First-principles data

Au3Pd2 in Cmcm, No. 63 / r2SCAN / D_calc: 16.19 g/cm³ / ΔE vs. competing phases: 12 meV per atom / cohesive energy: 3.79 eV atom⁻¹ / DOS(EF): 0.28 per eV per atom
GaCa2N in Cmcm, No. 63 / r2SCAN / D_calc: 3.35 g/cm³ / ΔE vs. competing phases: 56 meV per atom / cohesive energy: 3.72 eV atom⁻¹ / DOS(EF): 0.31 per eV per atom
kotoite-type cadmium orthoborate / r2SCAN / D_calc: 5.83 g/cm³ / ΔE vs. competing phases: -11 meV per atom / cohesive energy: 4.89 eV atom⁻¹
ScBiSe3 in Pnma, No. 62 / rev-vdW-DF2 / D_calc: 6.14 g/cm³ / ΔE vs. competing phases: 26 meV per atom